Computed values

crystal & system & theory & remark & initial-state chemical shift of the O 1s binding energy from its mean in the defect-free film [eV] & change in the atom's initial-state O 1s binding energy on introducing the defect [eV] \\
\hline
amorphous oxide of In and Ga in the atomic ratio 1:2 & O atom (bonded to 2 In and 1 Ga; 3.05 Å from the defect) at an O vacancy (charge +2; the missing O was bonded to 2 In and 1 Ga; nearest metals Ga at 2.0 Å, In at 2.1 Å, In at 2.5 Å, In at 3.0 Å and In at 3.2 Å) & r2SCAN & not checked against measurements; a learned potential made the glass; without the cell's charged background, about 0.2 eV higher per unit of positive charge; with the core hole its sign may differ & 0.09 & 0.30 \\